Calculated properties

1. CaPdAlSi2 (I-4m2): MACE-MPA-0 (machine-learned potential) (remark: without LO-TO splitting) highest zone-center phonon 400 cm-1